amorphous ternary oxide containing indium and gallium in a mole ratio of 1 to 2, In atom (neighbours O at 2.02, 2.06, 2.10, 2.16 and 2.28 Å; nearest metal Ga at 3.11 Å; 2.38 Å from the defect) at an O vacancy (charge +2; the missing O was bonded to 1 In and 2 Ga; nearest metals In at 2.4 Å, Ga at 2.5 Å, Ga at 2.6 Å, Ga at 2.8 Å and Ga at 3.2 Å) by r²SCAN ΔSCF (remark: not checked against measurements; a learned potential made the glass; includes a lasting rearrangement of the glass; without the cell's charged background, about 0.2 eV higher per unit of positive charge) → XPS chemical shift ΔEb of the In 3d level relative to its mean in the defect-free film -0.15 eV
wurtzite InN in P63mc, Ti on In's site, charge +1, no free-carrier scattering, 1e20 defects/cm³ by PBEsol (partly with r²SCAN force constants) + T-matrix and Boltzmann transport (remark: the same calculation in r2SCAN missed its lab check on dopants that give free carriers; the defect's scattering is probably a little low; from a small supercell, whose images affect the defect strongly; the host's gap nearly or wholly closes in this functional) → mode-averaged phonon-defect scattering rate at 0.5 THz with only the interatomic force constants (IFCs) perturbed 0.0038 ns⁻¹, mode-averaged phonon-defect scattering rate at 1 THz with only the interatomic force constants (IFCs) perturbed 0.082 ns⁻¹, mode-averaged phonon-defect scattering rate at 1.5 THz with only the interatomic force constants (IFCs) perturbed 0.61 ns⁻¹, mode-averaged phonon-defect scattering rate at 2 THz with only the interatomic force constants (IFCs) perturbed 2.8 ns⁻¹, mode-averaged phonon-defect scattering rate at 3 THz with only the interatomic force constants (IFCs) perturbed 24 ns⁻¹, mode-averaged phonon-defect scattering rate at 4 THz with only the interatomic force constants (IFCs) perturbed 38 ns⁻¹
a shorted capacitor of polar (Pca21) Hf0.5Zr0.5O2 (111) between Ir(111) electrodes, 6 cation planes thick, ordered alloy, fcc Ir strained to fit the film, abrupt single-domain model, polarization counted from cubic fluorite, with 1 O added for each outermost cation at its top interface, polarized away from the top interface, at the interface that the polarization points toward by r²SCAN+rVV10 (remark: not checked against measurements) → height of the first electrode layer above the film's outermost cations 2.83 Å, buckling Δz of the first electrode plane 0.19 Å, Bader charge summed over the near half of the electrode, per interface area -0.94 e/nm², average net charge on the film's outermost oxygen atoms from Bader analysis -1.24 e, furthest extent of the film's oxygen beyond its last cation layer towards the electrode 0.83 Å
PtAl2 in Fm-3m, freestanding 1.08-nm-thick (100)-oriented thin film, 7 atomic layers thick, Al-terminated top and bottom, current in the [011] direction at 300 K by PBEsol + non-self-consistent spin-orbit coupling on rescaled r²SCAN geometries (remark: not checked against measurements) → ballistic conductance per unit width for a Fermi level shift of -0.2 eV 8.36 G₀/nm, ballistic conductance per unit width for a Fermi level shift of -0.1 eV 9.03 G₀/nm, ballistic conductance per unit width for a Fermi level shift of +0.1 eV 7.96 G₀/nm, ballistic conductance per unit width for a Fermi level shift of +0.2 eV 8.53 G₀/nm
gaseous ZrCl3(dmae), name: trichloro(2-dimethylaminoethoxo)zirconium by binary-encounter-Bethe (BEB) theory on G0W0 levels//ωB97X-D3(BJ) (remark: not checked against measurements) → ionization rate constant Kiz for Maxwellian electrons at Te = 2 eV 5.5e-16 m³/s, ionization rate constant Kiz for Maxwellian electrons at Te = 3 eV 5.2e-15 m³/s, ionization rate constant Kiz for Maxwellian electrons at Te = 5 eV 3.7e-14 m³/s, ionization rate constant Kiz for Maxwellian electrons at Te = 10 eV 2e-13 m³/s
amorphous SiOCN (hydrogen content 11 at.%, cell composition Si40O40N18C10H14), reaction Si-O + CH3OH → Si-OCH3 + H-O of one molecule with one Si-O bond, min. found across such bonds by PBE0-D3(BJ) on r²SCAN+rVV10 geometries (remark: the same calculation in r2SCAN+rVV10 missed its lab check on reaction energies; the glass is a bond-switching model) → ΔE_rxn (vs. free molecule + empty glass, negative = favourable) -0.98 eV
a-InGaZnO (In:Ga:Zn = 3:1:2), Ga atom (with a share of the trapped electrons; neighbours O at 1.87, 1.88 and 1.91 Å; nearest metal In at 2.73 Å; 2.6 Å from the defect) at interstitial H (charge -1; as a hydroxyl; nearest metals Ga at 2.6 Å, In at 2.7 Å, In at 2.7 Å, Zn at 2.8 Å and Zn at 2.8 Å) by r²SCAN ΔSCF (remark: not checked against measurements; a learned potential made the glass; metals trap two of the electrons, and in HSE06 such forms are almost never as stable as charge +1; includes a lasting rearrangement of the glass; without the cell's charged background, about 0.2 eV higher per unit of positive charge) → XPS chemical shift ΔEb of the Ga 2p level relative to its mean in the defect-free film -0.22 eV
reaction Si3H8* → SiH3SiH2SiH2* + H* on Si-terminated IrSi(011) (axes b < a < c) precovered with 4.4 PF3 per nm², lateral cell area: 1.57 nm² by r²SCAN+rVV10//rev-vdW-DF2 (remark: the same calculation in rev-vdW-DF2 missed its lab check on clean surfaces' barriers) → forward barrier Ea,fwd, referenced to the adsorbed reactant 0.76 eV, reverse barrier referenced to the products adsorbed separately 1.95 eV, transition-state energy relative to the gas-phase reactant 0.34 eV
zincite (ZnO), manganese incorporated on the zinc sublattice, charge 0, spin 5/2, about C3v symmetry, nucleus: O with 4 Zn at 1.97 to 1.98 Å, 4.97 Å from the atom with the most spin, mean of 9 alike by r²SCAN on HSE06 geometries (remark: in a test radical the isotropic part was over 25% off the all-electron value) → Fermi contact hyperfine coupling a_iso of ¹⁷O -0.70 MHz, anisotropic part b of the ¹⁷O hyperfine interaction (A∥ = a_iso + 2b) -0.11 MHz
(2×1)-reconstructed Si(100) surface with each dimer atom capped by a single H, etch step (*Si)2(*SiH)SnH + H2O2(g) → (*Si)2SnH(OH) + *SiH(OH) (H2O2 breaking the Sn-Si dimer bond; Sn in place of the reacting Si atom), 1.18 nm² slab model by r²SCAN+rVV10 (remark: its k-points omit Γ, so the gap may be too wide) → vacuum-aligned HOMO level of the starting slab -5.16 eV, E_LUMO (slab, before reaction, vs. vacuum) -3.50 eV
InP in F-43m, ordered alloy with Be substituting for 1 of 8 In atoms, neutral In7BeP8 supercell, space group F-43m, (111)[11-2] shear, all other stress components relaxed by r2SCAN → ε⊥ (normal to the slip plane) at shear strain γ = 21% -0.6 %, ε⊥ (normal to the slip plane) at shear strain γ = 24.5% -0.8 %, ε⊥ (normal to the slip plane) at shear strain γ = 28% -1.0 %, ε⊥ (normal to the slip plane) at shear strain γ = 31.5% -1.3 %, ε⊥ (normal to the slip plane) at shear strain γ = 35% -1.6 %, ε⊥ (normal to the slip plane) at shear strain γ = 38.5% -1.8 %
an extra O atom in amorphous Ni55W45, mean over cells, most stable site half filled in equilibrium with ideal triplet O2 gas by RPBE on rescaled r²SCAN geometries (remark: not checked against measurements; the glass itself settled at a site, which makes this unsure; a cell of the glass isn't fully settled; a most stable site has a host atom moved to another place, and a lower one may have been missed; a learned potential made the glass) → log₁₀ P (gas pressure P in bar) at 25 °C -51.3, log₁₀ P (gas pressure P in bar) at 100 °C -39.1, log₁₀ P (gas pressure P in bar) at 400 °C -17.6
polar orthorhombic HfO2 in Pca2_1, magnesium–yttrium defect pair (Mg_Hf–Y_Hf), lowest-energy configuration for each charge state by HSE06 (remark: the pair may not be bound; its two charges lie on unlike sites or axes; not checked against measurements) → CTL (-1/-3) referenced to the valence band edge, cell volume changed hydrostatically by -1.5% 1.679 eV, CTL (-1/-3) referenced to the valence band edge, cell volume changed hydrostatically by +1.5% 1.614 eV, CTL (-1/-3) referenced to the valence band edge, -2% in-plane biaxial strain on (001) 1.749 eV, CTL (-1/-3) referenced to the valence band edge, +2% in-plane biaxial strain on (001) 1.529 eV, CTL (-1/-3) referenced to the valence band edge at -1% strain, uniaxial loading along [100] 1.675 eV, CTL (-1/-3) referenced to the valence band edge at +1% strain, uniaxial loading along [100] 1.612 eV
HF-induced Si–Cl bond rupture in SiH3-Cl in aqueous media, with 3 extra explicit water molecules and 1 M etchant, via an associative route by DLPNO-CCSD(T)/CBS//B3LYP-D4 plus ωB97M-V/SMD solvation (remark: this method missed its lab check) → ΔG‡ at 25 °C (maximum rise in G from the reactants or any prior minimum) 35.3 kJ mol⁻¹, log10 k (Eyring, per bond, k in s⁻¹, 25 °C, 1 M etchant) 6.6
H loss from Ni(CH2CHCH2)2* to give Ni(CH2CHCH2)(CH2CHCH)* and H* on the Si-terminated (111) facet of NiSi2 already carrying 15.6 Ni adatoms per nm², lateral cell area: 1.15 nm² by harmonic transition-state theory on optB88-vdW//rev-vdW-DF2 (remark: the same calculation in rev-vdW-DF2 missed its lab check on clean surfaces' barriers; the barrier may be too low, as DFT didn't follow the whole path; may be too fast, as any rise to the separated fragments isn't counted) → log10 of the probability of reaction per surface impingement from the gas at 300 °C 0.0
adsorbate-free In2O3(111) in the bixbyite structure, surface In atom (bonded to 5 O, and to F of the adsorbate; 1.2 Å below the adsorbate-free surface's top heavy atom; one of 2 alike) beside reacted WF6 (split into F5W (on In and O) and F (on In)), adsorbed at a surface density of 0.56 × 10¹⁴ per cm² by r²SCAN on r²SCAN+rVV10 geometries (remark: other products may be lower) → net Bader charge of the indium atom in the ground state 1.95 e, In Bader charge (core-hole state, incl. hole charge) 2.39 e, range of initial-state In 3d5/2 core-level shifts among like atoms (max − min) 0.20 eV